DFT results

monoclinic NbVO₅ (P2₁/c), hydrogen interstitial (Hᵢ) | the study of a defect (r²SCAN+rVV10, against HSE06's band edges) | formation energy of H_i⁺ at the VBM relative to H₂ gas -2.84 eV
monoclinic TaVO₅ (P2₁/c), hydrogen interstitial (Hᵢ) | the study of a defect (r²SCAN+rVV10, against HSE06's band edges) | formation energy of H_i⁺ at the VBM relative to H₂ gas -2.72 eV
orthorhombic LuCdO(BO₃) (Pnma), hydrogen interstitial (Hᵢ) | r²SCAN, against HSE06's band edges | formation energy of H_i⁺ at the VBM relative to H₂ gas -1.75 eV